First-principles data

Tl-substituted 3C-SiC (F-43m, 1.56% of the C sublattice, dopant concentration 7.6×10²⁰ cm⁻³) (neutral dopants in a periodic supercell, undoped r2SCAN lattice parameters, without SOC) was studied in DFT-r2SCAN (remark: not checked against measurements; its carriers are neither clearly free nor bound), where its calculated ε̄_p(min) − E_V of the in-gap Tl p level, minority spin equals 1.69 eV, its calculated bottom of the minority-spin Tl p level in the gap above the valence band edge equals 1.33 eV, its calculated upper edge of the minority-spin Tl p in-gap level relative to the VBM equals 1.96 eV, its minority-spin in-gap Tl p level occupation equals 66 % and its Tl site projection of the spin-minority Tl p-derived gap state equals 30 %.